First-principles data

At the LAK on r2SCAN geometries level, an O atom (bonded to 2 In and 1 Zn; 2.77 Å from the defect) at an O vacancy holding one H (charge -1; as H on metal; the missing O was bonded to 3 In and 1 Zn; nearest metals In at 1.8 Å, In at 2.0 Å, Zn at 2.1 Å, In at 3.2 Å and In at 3.4 Å) in In-Zn-O in the amorphous phase (In:Zn at. ratio 2:1) (remark: such values missed their lab check; a learned potential made the glass; it may ionize in a larger cell; metals trap two of the electrons, and in HSE06 such forms are almost never as stable as charge +1; includes a lasting rearrangement of the glass) shows a C_Q(¹⁷O) of 4.58 MHz.
According to HSE06 on r2SCAN geometries, an O atom (bonded to 1 In, 1 Ga and 1 Zn; 3.63 Å from the defect) at interstitial H (charge +1; as a hydroxyl; nearest metals Ga at 2.4 Å, Zn at 2.6 Å, Ga at 3.2 Å, In at 3.2 Å and Ga at 3.4 Å) in a-InGaZnO4 (low density, 4.75 g/cc) (remark: such values missed their lab check; a learned potential made the glass; includes a lasting rearrangement of the glass) has a C_Q(¹⁷O) of -2.99 MHz.
At the LAK on r2SCAN geometries level, an O atom (bonded to 3 Ga; 3.25 Å from the defect) at an O vacancy (charge +2; the missing O was bonded to 3 Ga; nearest metals Ga at 2.4 Å, Ga at 2.4 Å, Ga at 3.0 Å, Ga at 3.2 Å and Ga at 3.5 Å) in amorphous Ga2O3 (remark: such values missed their lab check; a learned potential made the glass; includes a lasting rearrangement of the glass) shows a C_Q(¹⁷O) of 5.23 MHz.
According to LAK on r2SCAN geometries, an O atom (bonded to 2 In and 2 Ga at 1.93 to 2.22 Å) in amorphous indium gallium zinc oxide with an atomic ratio of In:Ga:Zn = 10:1:1 (quenched sample no. 3, free of defects) (remark: such values missed their lab check; a learned potential made the glass; the sign means little, as η is near 1) has a C_Q(¹⁷O) of 1.36 MHz.